Calculated properties

EuB6 in Pm-3m, neutral B vacancy, 28-atom cell, Eu-rich / PBEsol / formation energy: 3.55 eV
In2Bi in P63/mmc, neutral In vacancy (11-fold site), 36-atom cell, In-rich / PET-OMAD-S (machine-learned potential) / formation energy: 0.47 eV